DFT results

CrWCo10 (Cm, no. 8); DFT (PBEsol) (remark: doubtful: it relaxed to a cell whose proportions differ from the given one's by over 8%); net magnetic moment μ 0.78 μB per atom
Mn3Cr4Fe3CoSi5 (R3m, no. 160); r2SCAN meta-GGA (remark: doubtful); net magnetic moment μ 0.13 μB per atom
Zr2TiVTe8 (C2/m, no. 12); DFT-LDA; net magnetic moment μ 0.11 μB per atom
MnRuNiGa (F-43m, no. 216); mBEEF; net magnetic moment μ 1.04 μB per atom
Pt6Ni5P (Immm, no. 71), (010) surface, slab thickness = 10.4 Å; r2SCAN meta-GGA; net magnetic moment μ 0.48 μB per atom
FeIrMnAl (F-43m, no. 216); HSE06 hybrid DFT; net magnetic moment μ 2.01 μB per atom
MnHgSe2 (R-3m, no. 166), (11-20) surface, slab thickness = 10.0 Å; HSE06 hybrid DFT; net magnetic moment μ 0.80 μB per atom
MoCo2, (001) film, about 8 Å thick ({0001} on the underlying hexagonal axes); HISS; net magnetic moment μ 1.08 μB per atom
Fr2MoOCl5 (I4mm, no. 107), (100) surface, slab thickness = 14.5 Å; r2SCAN+D3(BJ)-ATM; net magnetic moment μ 0.11 μB per atom
Sc2MnNi3 (P6_3/mmc, no. 194); SCAN+rVV10; net magnetic moment μ 0.61 μB per atom
Co5NiB2 (C2, no. 5); DFT (PBEsol); net magnetic moment μ 0.70 μB per atom
MnCo4Ni8 (C2/m, no. 12), (100) surface, slab thickness = 3.9 Å; r2SCAN meta-GGA; net magnetic moment μ 1.40 μB per atom
SrMnRhGe2, (100) film, about 8 Å thick, with Cu for the outermost Mn; HISS; net magnetic moment μ 0.33 μB per atom
ScCrAs2 (R-3m), (11-20) surface, 7.5 Å film; r2SCAN meta-GGA; net magnetic moment μ 0.81 μB per atom
PtFe5 (P-1, no. 2); HSE06 hybrid DFT; net magnetic moment μ 2.56 μB per atom
Co5Ni2 (C2/m, no. 12), (001) surface, slab thickness = 16.2 Å; vdW-DF2; net magnetic moment μ 1.33 μB per atom